Simulation summary

Q: What does PBEsol give for CoNi2Pd (P3m1)?
A: The ωp ∥ c is 5.323 eV, the product of resistivity and electron mean free path, averaged over directions is 6.191 10⁻¹⁶ Ω m², the ρ0λ within the basal plane is 5.466 10⁻¹⁶ Ω m² and the ρλ along the c-axis is 8.421 10⁻¹⁶ Ω m².

Task: estimate the PBE result for PtCu2Ga2 (R3m) (on the lattice of PtCu2Al2) (remark: doubtful).
Answer: ωp ∥ c 5.131 eV